## Zn₃TeSe₂ (space group Imm2, orthorhombic)
r²SCAN with spin-orbit coupling results
overall weight of one spin axis in the VB-edge spin texture with the r2SCAN meta-GGA: 87 %
r2SCAN spin splitting at the conduction band minimum: 0.000 meV
r²SCAN linear spin-splitting constant α_CBM: 0.05 eV Å
relative weight of the Rashba component in the r2SCAN conduction-band-edge spin texture: 0.00 %
valley splitting at the valence band maximum (r2SCAN): 0.000 meV